Calculations on the complex formed by Mg on the Cu site and Zn on the Cu site in cuprite Cu2O with r2SCAN yield a complex binding energy for (Mg_Cu–Zn_Cu)•• formed from Mg_Cu• + Zn_Cu• (isolated defects minus complex) of -0.24 eV. Calculations on antisite Pd on the La sublattice in LaPdSbO6 (P312, #149) with r2SCAN with HSE06 band edges yield a N_unpaired (q = +3) of 0.00, a N_unpaired (q = +1) of 0.00, a N_unpaired (q = 0) of 1, a N_unpaired (q = -1) of 2, a N_unpaired (q = -2) of 1 and a N_unpaired (q = -3) of 0.00. With r2SCAN with HSE06 band edges, we obtain for S on the O site in Li2O2 (C2/m, #12) (remark: further charges may be stable) a N_unpaired (q = +1) of 1 and a N_unpaired (q = 0) of 0.00. With HSE06, we obtain for Si on the N site in BeCN2 (I-42d, #122) a (3+/2+) charge transition level above the VBM of 2.24 eV, a (3+/2+) charge transition level below the CBM of 3.56 eV, a (0/1−) charge transition level above the VBM of 3.69 eV and a (0/1−) charge transition level below the CBM of 2.11 eV. Calculations on Cu interstitial migration in wurtzite BeO (neutral charge state, unpaired electrons: 1) with r2SCAN (remark: this method missed its lab check) yield an energy barrier for diffusion within the (0 0 1) plane of 0.68 eV. Calculations on Cl on the O site in Sr2GeO4 (Fddd, #70) with DD-RSH-CAM yield a (1+/1−) charge transition level above the VBM of 5.80 eV and a (1+/1−) charge transition level below the CBM of 1.51 eV. Calculations on a neutral missing Ge atom in Ag2In2GeS6 (Cc, #9) (Ge-rich limit) with r2SCAN yield an energy of formation of 2.97 eV. With r2SCAN, we obtain for a neutral P vacancy in SrTi(PO4)2 (C2/c) (P-rich) an energy of formation of 11.62 eV. With r2SCAN+rVV10 with HSE06 band edges, we obtain for a missing Ge atom in Ge2SeS (P21/m, #11) (site multiplicity 2, Wyckoff letter e, coordinates 0.11 0.25 0.37) a N_unpaired (q = 0) of 0.00, a N_unpaired (q = -1) of 1 and a N_unpaired (q = -2) of 0.00. Calculations on the (100) surface of TiIrP (Pnma) (ending in Ti over Ir) with r2SCAN yield a scalar surface stress ½ Tr f (positive if tensile) of -2.0 N/m. With r2SCAN, we obtain for the Ga–vacancy pair moving on the Si sublattice in diamond-cubic Si (1- charge state, unpaired electrons: 2) (remark: this method missed its lab check) an E_mig for diffusion in three dimensions of 1.19 eV. With r2SCAN, we obtain for the D0a NbPt3(100) surface (outermost layer NbPt3, subsurface NbPt3) a displacement of surface niobium atoms away from the middle of the slab of -0.16 Å and a displacement of surface platinum atoms away from the middle of the slab of 0.00 Å. With r2SCAN+rVV10, we obtain for SnTe2Se (Cmcm, #63) a layer exfoliation energy of 22.4 meV/Å^2, a layer exfoliation energy (ΔE_exf) of 49 meV/atom, a monolayer DOS at EF of 0.29 per eV per atom, a single-layer band overlap of 0.58 eV and a work function of the layer of 5.04 eV. With HSE06, we obtain for the (110) surface of La3YO6 (Ia-3) (ending in LaO3 over 2 La, from the bulk band edges) an ionisation energy of 4.70 eV. With HSE06, we obtain for F on the O site in γ-Ba4Ta2O9 (P63/m, #176) (Wyckoff position 6h (0.47, 0.05, 0.25)) a (1+/0) charge transition level above the VBM of 4.94 eV, a (1+/0) charge transition level below the CBM of 0.65 eV, a (0/1−) charge transition level above the VBM of 5.06 eV and a (0/1−) charge transition level below the CBM of 0.53 eV. Calculations on Ge on the As site in InAsS3 (Cmc21, #36) (growth conditions giving the lowest defect formation energy) with r2SCAN+rVV10 with HSE06 band edges yield a formation energy in the +1 charge state with the Fermi level at the valence band maximum of -0.11 eV, a formation energy in the 0 charge state with the Fermi level at the valence band maximum of 0.63 eV and a formation energy in the -1 charge state with the Fermi level at the valence band maximum of 1.17 eV.